Simulation summary

Within LDA, Ce-substituted Pca2₁ Hf$_{0.5}$Zr$_{0.5}$O$_{2}$, 12.5% of cation sites (stress-free, one quasi-random Hf14Zr14Ce4O64 cell, lowest unconstrained path found for polarization reversal in 32 formula units) (remark: not checked against measurements; may be too low; the saddle is unconfirmed) is found to have an energy barrier for polarization reversal of 28.0 meV per formula unit.

Within LDA, HfO$_{2}$:Yb (Pca2₁, 6.25% cation-site substitution, 1.56% of O sites vacant for charge balance) (stress-free, one quasi-random Hf30Yb2O63 cell, uniform polarization reversal with oxygen crossing the cation planes, through Pbcm) (remark: not checked against measurements) is found to have an energy barrier for polarization reversal of 165.1 meV per formula unit, an energy offset of the reversed-polarization state from the starting state, without dopant migration of 2.4 meV per formula unit and a spontaneous polarization P$_{s}$ (half the switched charge along c) of 66.9 μC/cm2.

Within PBEsol, orthorhombic Pca2_1 Hf$_{0.5}$Zr$_{0.5}$O$_{2}$ with Y and Ge on 6.25% and 3.12% of the cation sites and compensating V_O on 1.56% of the O sites (stress-free, one quasi-random Zr15Hf14Y2GeO63 cell, uniform polarization reversal through the tetragonal structure) (remark: not checked against measurements) is found to have an energy barrier for polarization reversal of 40.1 meV per formula unit, an energy offset of the reversed-polarization state from the starting state, without dopant migration of 22.9 meV per formula unit and a spontaneous polarization P$_{s}$ (half the switched charge along c) of 46.5 μC/cm2.

wurtzite AlN with Mg on 16.7% of the cation sites and Ta on 8.33% of the cation sites ((0001) film at +1% biaxial strain, one quasi-random Al36Mg8Ta4N48 cell, lowest unconstrained path found for polarization reversal in 48 formula units) was studied in HSE06 on r²SCAN+rVV10 geometries (remark: not checked against measurements), where its energy barrier for polarization reversal equals 75.3 meV per formula unit.

Within PBEsol, wurtzite-structure AlN with 8.33% of its cation sites occupied by Sc ((0001) film at 0% biaxial strain, one quasi-random Al44Sc4N48 cell, lowest unconstrained path found for polarization reversal in 48 formula units) (remark: not checked against measurements) is found to have an energy barrier for polarization reversal of 81.6 meV per formula unit.

Within HSE06 on r²SCAN+rVV10 geometries, ZrO$_{2}$:Mg (Pca2₁, 3.12% cation-site substitution, 1.56% of O sites vacant for charge balance) ((111) film at +2% biaxial strain, one quasi-random Zr31MgO63 cell, uniform polarization reversal through the tetragonal structure) (remark: not checked against measurements) is found to have an energy barrier for polarization reversal of 19.8 meV per formula unit.

polar orthorhombic (Pca21) Hf0.5Zr0.5O2 with Sc on 6.25% of the cation sites and compensating vacancies on 1.56% of the O sites ((001) film at -2% biaxial strain, one quasi-random Hf15Zr15Sc2O63 cell, uniform polarization reversal through the tetragonal structure) was studied in r2SCAN (remark: not checked against measurements), where its energy barrier for polarization reversal equals 48.7 meV per formula unit, its energy offset of the reversed-polarization state from the starting state, without dopant migration equals 6.8 meV per formula unit and its spontaneous polarization P$_{s}$ (half the switched charge along c) equals 54.6 μC/cm2.

Within HSE06 on r²SCAN+rVV10 geometries, polar orthorhombic Hf$_{0.5}$Zr$_{0.5}$O$_{2}$ (space group Pca2₁) ((111) film at -1% biaxial strain, one quasi-random Hf16Zr16O64 cell, uniform polarization reversal through the tetragonal structure) (remark: not checked against measurements) is found to have an energy barrier for polarization reversal of 57.4 meV per formula unit.

polar orthorhombic (Pca21) ZrO2 with Ta on 12.5% of the cation sites and N on 6.25% of the anion sites (stress-free, one quasi-random Zr28Ta4O60N4 cell, uniform polarization reversal through the tetragonal structure) was studied in r2SCAN (remark: not checked against measurements), where its energy barrier for polarization reversal equals 45.0 meV per formula unit, its energy offset of the reversed-polarization state from the starting state, without dopant migration equals 1.0 meV per formula unit and its spontaneous polarization P$_{s}$ (half the switched charge along c) equals 51.9 μC/cm2.

ZrO$_{2}$:Ba (Pca2₁, 3.12% cation-site substitution, 1.56% of O sites vacant for charge balance) ((111) film at +1% biaxial strain, one quasi-random Zr31BaO63 cell, lowest unconstrained path found for polarization reversal in 32 formula units) was studied in HSE06 on r²SCAN+rVV10 geometries (remark: not checked against measurements), where its energy barrier for polarization reversal equals 40.0 meV per formula unit.

polar orthorhombic HfO$_{2}$ (space group Pca2₁) ((111) film at -3% biaxial strain, uniform polarization reversal with the polar and spacer layers swapping roles) was studied in r2SCAN (remark: not checked against measurements), where its energy barrier for polarization reversal equals 39.6 meV per formula unit and its spontaneous polarization P$_{s}$ (half the switched charge along c) equals 57.7 μC/cm2.

wurtzite-structure AlN with 8.33% of its cation sites occupied by Er (stress-free, one quasi-random Al44Er4N48 cell, uniform polarization reversal through the layered hexagonal structure) was studied in r²SCAN+rVV10 (remark: not checked against measurements), where its energy barrier for polarization reversal equals 215.1 meV per formula unit, its energy offset of the reversed-polarization state from the starting state, without dopant migration equals 0.5 meV per formula unit and its spontaneous polarization P$_{s}$ (half the switched charge along c) equals 127.5 μC/cm2.

Within PBEsol, wurtzite-structure Al$_{0.83}$Sc$_{0.17}$N with 2.08% of its cation sites occupied by Gd (stress-free, one quasi-random Al39Sc8GdN48 cell, lowest unconstrained path found for polarization reversal in 48 formula units) (remark: not checked against measurements) is found to have an energy barrier for polarization reversal of 73.4 meV per formula unit.

wurtzite-structure Al$_{0.75}$Sc$_{0.25}$N with 12.5% cation-site occupancy by titanium and 4.17% charge-compensating metal-site vacancies (stress-free, one quasi-random Al28Sc12Ti6N48 cell, uniform polarization reversal through the layered hexagonal structure) was studied in r²SCAN+rVV10 (remark: not checked against measurements), where its energy barrier for polarization reversal equals 45.2 meV per formula unit, its energy offset of the reversed-polarization state from the starting state, without dopant migration equals 12.5 meV per formula unit and its spontaneous polarization P$_{s}$ (half the switched charge along c) equals 92.2 μC/cm2.

wurtzite-structure ZnO with 50% of its cation sites occupied by Cd (stress-free, one quasi-random Zn24Cd24O48 cell, lowest unconstrained path found for polarization reversal in 48 formula units) was studied in LDA (remark: not checked against measurements), where its energy barrier for polarization reversal equals 51.8 meV per formula unit.

wurtzite-structure GaN with 33.3% of its cation sites occupied by Y ((0001) film at -2% biaxial strain, one quasi-random Ga32Y16N48 cell, lowest unconstrained path found for polarization reversal in 48 formula units) was studied in r2SCAN (remark: not checked against measurements), where its energy barrier for polarization reversal equals 45.6 meV per formula unit.